Calculated properties

DD-RSH-CAM run on luzonite-type Ga3AlAs4, P atom occupying a Ga lattice site, an ordered alloy finished: nearest-neighbor P-As distance (charge state +2) = 2.36 Å, P off-site displacement, q = +2 = 0.01 Å, nearest-neighbor P-As distance (charge state +1) = 2.42 Å, P off-site displacement, q = +1 = 0.00 Å, nearest-neighbor P-As distance (charge state 0) = 2.47 Å, P off-site displacement, q = 0 = 0.00 Å